{"formula": "cubic manganese gallium nitride (Mn3GaN)", "sg": "Pm-3m, cubic", "xc": "r²SCAN+rVV10", "formation energy from the elements [eV/atom]": -0.41}
{"formula": "tetragonal Zn2FePd3", "sg": "P4/mmm, tetragonal", "case": "lattice parameters set to Pd3FeCu2 values", "xc": "DFT (PBEsol)", "remark": "without LO-TO splitting", "maximum zone-center phonon frequency (no LO-TO splitting) [1/cm]": 231}